Crystal & Symmetry & Case & Theory & Remark & Result \\
\hline
Cd6 O8 Zr1 & Fm-3m & - & PBEsol & - & lowest optical phonon at the zone centre (negative if imaginary) 52.28 cm⁻¹ \\
ordered AlAs0.25Sb0.75 & Pmm2 & - & optB88-vdW & - & lowest optical phonon at the zone centre (negative if imaginary) 60.80 cm⁻¹ \\
Ge1 Ni7 & Fm-3m & - & MACE-MPA-0 (machine-learned potential) & - & lowest optical phonon at the zone centre (negative if imaginary) 104.7 cm⁻¹ \\
I5 In4 Rb1 & I4/m & - & PBEsol & - & lowest optical phonon at the zone centre (negative if imaginary) 18.67 cm⁻¹; mean electronic relative permittivity 6.822; long-wavelength refractive index (mean over directions) 2.612 \\
pyrochlore Sc2Si2O7 & Fd-3m & 8 GPa & rigid-ion Morse (force field) & - & lowest optical phonon at the zone centre (negative if imaginary) -42.92 cm⁻¹ \\
Fe1 Nb3 & Fm-3m & - & HSE06 & doubtful: a missing or small moment may come from starting with too little spin, or none & lowest optical phonon at the zone centre (negative if imaginary) 201.2 cm⁻¹ \\
CaMgGe2Al & I-4m2 & - & MACE-MPA-0 (machine-learned potential) & - & lowest optical phonon at the zone centre (negative if imaginary) 81.44 cm⁻¹ \\
Al2 As1 Ga2 P3 & R3m & - & PBEsol & - & lowest optical phonon at the zone centre (negative if imaginary) 61.58 cm⁻¹; mean lattice thermal conductivity at 300 K 35.67 W/(m K); lattice thermal conductivity across the c axis at 300 K 39.96 W/(m K); lattice thermal conductivity along the c axis at 300 K 27.09 W/(m K); mean lattice thermal conductivity at 300 K with a single isotope of each element 36.43 W/(m K) \\